Pd3TeS2 [R32, No. 155] | r2SCAN (remark: doubtful: the cell and its end members may not have kept one structure) | enthalpy of mixing ΔH_mix from the P63/mmc end members PdTe and PdS 40.66 meV atom⁻¹